When aluminum replacing gallium (Al_Ga) in Ti3GaC (space group R-3m, #166) (1 in 7) is calculated with HSE06, the substitution energy E_sub is 0.16 eV.